1. GePt8 (I4/mmm), (100)-oriented surface, 16.5 Å film: PBEsol surface energy 1.88 J/m²
2. Pb2Se3Tl2 (C2/m), (110)-oriented surface, 4.1 Å film: PBEsol surface energy 0.29 J/m²